Calculated properties

| compound | symmetry | case | theory | remark | result |
|---|---|---|---|---|---|
| substitutional Ru at the Al site 4.2 Å below the Al/Ni-terminated NiAl(110) surface | - | - | r2SCAN+rVV10 on rescaled rev-vdW-DF2 geometries | the same calculation in rev-vdW-DF2 missed its lab check on pure metals | substitution energy of Ru for Al relative to bulk Ru and bulk Al 2.27 eV |
| alpha-cristobalite SiO2 (101) surface, single silanol coverage 4.9 /nm² | - | reaction OH* + EtSH → SEt* + H2O (surface group's replacement), 1.63 nm² cell | HSE06-D3(BJ)//r2SCAN+rVV10 | not checked against measurements | adsorption energy prior to reaction, negative for binding -0.69 eV; energy of reaction between isolated reactants and isolated products 0.25 eV; overall reaction energy at the best site found, separated reactants to separated products 0.18 eV; reaction energy to the adsorbed product state, referenced to the separated reactants, before desorption -0.27 eV; desorption energy E_des (gaseous product) 0.52 eV |
| monoclinic diarsenic triselenide | P21/c | titanium at an interstitial site (Ti(i)) | G₀W₀@r2SCAN + r2SCAN+rVV10 relaxation energies | a lower state may be missing; less sure for a partly filled d or f shell; a charge may not be stable; an unsure finite-size correction; not converged with the cell's size; not checked against measurements | (+4/+3) defect level above the top of the valence band 0.11 eV |
| reaction SiF2Br2(g) + e⁻ → SiFBr2⁺(g) + F(g) + 2e⁻ | - | - | B2GP-PLYP-D3(BJ)//ωB97X-D3(BJ) | not checked against measurements | Eth (thermochemical, 0 K) 14.43 eV |